Computed values

DFT (r2SCAN) predicts that a dilute V solute in Ta4AlC3 [P63/mmc] (remark: it replaces Ta; with a chemical potential of -1.0 eV for the replaced atom) has a solution energy relative to the elemental solute of -0.95 eV.

r2SCAN+rVV10 with HSE06 band edges gives F on O's site in C6H7BrO3 [P212121] (site 4a at 0.18 0.53 0.74) (remark: Its formation energy is below zero at every Fermi level, so either the crystal takes up this defect in bulk, or a competing phase that would limit it isn't listed) an unpaired-spin count for q = +1 of 0.00, an unpaired-spin count for q = 0 of 1 and an unpaired-spin count for q = -1 of 0.00.

DFT (r2SCAN) predicts that the (001) YPtZn surface [Pnma, #62] (outermost layer Y, subsurface Pt) has a surface energy of 1.48 J m-2.

DFT (r2SCAN) predicts that the (11-1) surface of FeSiB [C2/m] (ending in Si over B) has a surface energy of 1.80 J m-2.

DD-RSH-CAM predicts that a bismuth atom occupying a gallium lattice site in ZnInGaO4 [R3m, #160] (remark: further charges may be stable) has a zero-phonon line for electron capture in charge state +2 of 2.36 eV, a relaxation energy for electron capture in charge state +2 of 1.05 eV, an average vibrational quantum for electron capture by a centre of charge +2 of 78 meV, a lower-bound estimate of the Huang–Rhys parameter S for electron trapping in charge state +2 of 13.5, a classical ΔE_b for nonradiative electron capture at charge +2 of 0.41 eV and a PL peak position for radiative electron capture by the +2 charge state of 1.31 eV.

hybrid DFT (HSE06) predicts that the (001) Ca2CoTeO6 surface [P21/c, #14] (outermost layer a half layer of Ca2O2, subsurface 2 O, from the bulk band edges) has an E_vac − E_VBM of 4.78 eV.

DFT (r2SCAN) predicts that a dilute Sr solute in Pt7Cu [Fm-3m] (remark: it replaces Cu) has a dissolution energy at saturation of 2.49 eV and a ΔV on adding the solute of 13.6 Å³ per solute atom.

hybrid DFT (HSE06) gives the (001) Y2WO6 surface [P212121, #19] (outermost layer O, subsurface O, from the bulk band edges) an EA of 3.90 eV.

r2SCAN+rVV10 gives ordered Cd0.5Zn0.5Te [Cm, #8] a formation enthalpy of -0.52 eV/atom.

r2SCAN with HSE06 band edges predicts that interstitial O in Lu2Si2O7 [C2/m] (in the growth that favours it most) (remark: further charges may be stable) has a ΔH_f (E_F = E_VBM + E_g/2) of 1.43 eV.

r2SCAN+rVV10 with HSE06 band edges predicts that an oxygen atom occupying a phosphorus lattice site in ordered InAs0.75P0.25 [P-43m, #215] (in the growth that favours it most) has a ΔH_f (E_F = E_VBM + E_g/2) of 1.54 eV.

r2SCAN with HSE06 band edges gives C on N's site in Ba3ZnON2 [P4/mmm] (in the growth that favours it most) an E_form at the VBM (q = +1) of 2.92 eV, an E_form at the VBM (q = 0) of 3.48 eV and an E_form at the VBM (q = -1) of 4.30 eV.

r2SCAN+rVV10 gives the (001) tetragonal CsPb2Cl5 surface [I4/mcm, #140] (outermost layer a half layer of Cs, subsurface 2 Cl) a surface energy of 0.25 J m-2.

r2SCAN with HSE06 band edges predicts that a manganese atom occupying a tellurium lattice site in TeO2 [Fdd2, #43] has a zero-phonon line for hole capture in charge state -2 of 2.46 eV, a relaxation energy for hole capture in charge state -2 of 1.13 eV, an average phonon energy for hole capture in charge state -2 of 57 meV, a HR factor S, lower limit (h⁺ capture, charge state -2) of 19.8, a ΔE_b (classical, nonradiative hole capture, q = -2) of 0.39 eV and an emission peak energy for radiative hole capture in charge state -2 of 1.33 eV.

r2SCAN+rVV10 with HSE06 band edges predicts that a sulfur self-interstitial in Sr6SeS5 [C2/m, #12] has a (0/+) donor level above the valence band of 0.33 eV, a donor ionization energy (0/+) of 3.02 eV, a (2-/0) transition level above the valence band of 3.20 eV and a (2-/0) transition level below the conduction band of 0.16 eV.

DFT (r2SCAN) predicts that a substitutionally disordered alloy of YGe0.5Ga0.5 [Cmcm, #63] has an energy of mixing of -28.6 meV per atom, a ΔH_mix/[x(1 − x)] of -0.229 eV per shared site, a total spin moment per atom of 0.08 μB per atom, a density ρ of 5.72 g cm⁻³ and a departure of the cell volume from Vegard's law (positive if larger) of -0.3 %.

DFT (r2SCAN) predicts that the (001) ThRhSi3 surface [I4mm, #107] (outermost layer Th, subsurface Si and, on the other side, outermost layer Rh, subsurface 2 Si) has an averaged surface energy E_surf of 1.84 J m-2 and a tensile surface stress averaged over both faces and all in-plane directions of 1.4 N/m.

DFT (r2SCAN) gives a substitutionally disordered alloy of Cr0.25Mn0.75B4 [Pnnm, #58] an energy of mixing of 1.5 meV per atom, a ΔH_mix/[x(1 − x)] of 0.039 eV per shared site, a total spin moment per atom of 0.00 μB per atom, a density ρ of 4.48 g cm⁻³ and a departure of the cell volume from Vegard's law (positive if larger) of 0.0 %.

hybrid DFT (HSE06) gives a vacancy–zinc defect pair (v_{Sb}–Zn_{Ga}) in cubic GaSb a total magnetic moment in charge state +2 of 0 μ_B and a total magnetic moment in charge state 0 of 0 μ_B.

DFT (r2SCAN) predicts that the (010) Sc5S7 surface [C2/m, #12] (outermost layer Sc5S7, subsurface Sc5S7) has a surface energy of 1.15 J m-2.

DFT (r2SCAN) predicts that the (100) Ho2CuGe6 surface [Amm2, #38] (outermost layer CuGe4, subsurface Ho2Ge2) has a work function φ of 4.89 eV.

r2SCAN with HSE06 band edges gives an oxygen atom occupying a fluorine lattice site in CdSnF6 [R-3, #148] a zero-phonon line for hole capture in charge state -1 of 4.04 eV, a relaxation energy for hole capture in charge state -1 of 1.38 eV, an average phonon energy for hole capture in charge state -1 of 52 meV, a HR factor S, lower limit (h⁺ capture, charge state -1) of 26.6, a ΔE_b (classical, nonradiative hole capture, q = -1) of 1.27 eV and an emission peak energy for radiative hole capture in charge state -1 of 2.65 eV.

DFT (r2SCAN) predicts that the (101) surface of Hf2Pd2InBi [I-42d] (ending in half a plane of Pd over HfBi, Pd and HfIn) has a direction-averaged surface stress (tensile positive) of 1.5 N/m.

hybrid DFT (HSE06) predicts that InCrF6 [C2/m, #12] has a computed single-layer band gap of 5.28 eV.

r2SCAN+rVV10 with HSE06 band edges predicts that a gallium antisite on the sodium site in K6Na3GaSb4 [P63/mmc, #194] (remark: further charges may be stable) has an unpaired-spin count for q = +2 of 0.00, an unpaired-spin count for q = +1 of 1 and an unpaired-spin count for q = 0 of 0.00.

r2SCAN with HSE06 band edges predicts that a missing gallium atom in Cu2GaAlSe2S2 [C2, #5] (in the growth that favours it most) (remark: further charges may be stable) has an E_form at the VBM (q = -2) of 4.01 eV and an E_form at the VBM (q = -3) of 5.02 eV.

DFT (r2SCAN) gives the (0001) Zr3Ru4In surface [R-3m, #166] (outermost layer In, subsurface Ru and, on the other side, outermost layer Ru, subsurface Zr) an averaged surface energy E_surf of 2.24 J m-2 and a tensile surface stress averaged over both faces and all in-plane directions of 2.5 N/m.

RPA+ on r2SCAN's orbitals gives H_{i} diffusion in SnO (tetragonal, +1 charge state) (remark: this method missed its lab check) a diffusion barrier in the (0 0 1) plane of 0.52 eV.

r2SCAN+U gives CoZrF6 [R-3m, #166] a formation enthalpy of -3.40 eV/atom.

DFT (r2SCAN) gives Cr_{i} diffusion in HfO2 (polar orthorhombic, +3 charge state, unpaired electrons: 3) (remark: this method missed its lab check) an energy barrier to migration along [0 0 1] of 3.29 eV.

r2SCAN with HSE06 band edges predicts that a chlorine atom occupying an oxygen lattice site in Cs3Y(PO4)2 [P21, #4] (site 2a at 0.43 0.32 0.99) has a zero-phonon line for hole capture in charge state -1 of 3.61 eV, a relaxation energy for hole capture in charge state -1 of 1.66 eV, an average phonon energy for hole capture in charge state -1 of 66 meV, a ΔE_b (classical, nonradiative hole capture, q = -1) of 0.57 eV, an emission peak energy for radiative hole capture in charge state -1 of 1.95 eV and an emission linewidth at room temperature for hole capture by the -1 charge state of 0.84 eV.

DFT (r2SCAN) gives Ca as a dilute alloying solute in γ′-Cu3Al (remark: it replaces Al) a dissolution energy at saturation of 1.72 eV and a ΔV on adding the solute of 12.8 Å³ per solute atom.